Ba3Sc4O9 (R-3m) by DD-r2SCANH with spin-orbit coupling → bandgap difference (lowest direct − fundamental, DD-r2SCANH) 0.29 eV
niningerite (MgS), substitutional Cu on the Mg site by r2SCAN, against HSE06's band edges → donor depth below E_c 3.09 eV, energy of the defect's acceptor level (E_VBM = 0) 1.56 eV, defect emission peak energy 1.58 eV, classical capture barrier 0.93 eV
GdVF6 (#225) by r2SCAN+U → ρ_calc 3.72 g cm⁻³, energy relative to competing phases 71 meV/atom
BaY2O4 (#62) by HSE06 → calculated bandgap energy 4.84 eV
CoIr2Te6 (#12) by r2SCAN → bulk modulus B 48 GPa
SrRu2As2 (#139) by PBEsol → ρ_calc 7.67 g cm⁻³, energy relative to competing phases -107 meV/atom, density of states at the Fermi energy 0.33 per eV per atom
Hf5NiSn3 (P63/mcm), (21-30) surface, no spin by r2SCAN → γ_surf 1.58 J/m^2
Rb3BP2 (#15), (11-1) slab by r2SCAN+rVV10 → ionisation energy 2.97 eV
Rb2AgLuF6 (#87) by r2SCAN → bulk modulus B 45 GPa
Hg2WO4 (#15) by HSE06 → calculated direct gap E_g^dir 2.78 eV
ordered Ba2Ge0.5Si0.5S4 (#26), substitutional K on the Ba site by the study of a defect (r2SCAN+rVV10, against HSE06's band edges, with one trapped carrier's self-interaction removed) → photon energy at the acceptor emission maximum 2.16 eV, defect formation enthalpy at mid-gap E_F under the growth conditions most favourable to the defect -0.49 eV
MgZrBi (P4/nmm), (001) surface by PBEsol → γ_surf 0.49 J/m^2
Sr7ZnAl12O24Se2 (R3m), (01-12) surface by r2SCAN (remark: perhaps lowered by a distortion) → γ_surf 1.21 J/m^2
CaPdAs (#62), (210) slab by r2SCAN → WF 3.88 eV
Bi4As2Se3 (#164), (0001) slab by r2SCAN+rVV10 → γ_surf 0.19 J/m^2
beta-HgO2 by HSE06 → calculated direct gap E_g^dir 2.31 eV, calculated E_g (with SOC) 1.87 eV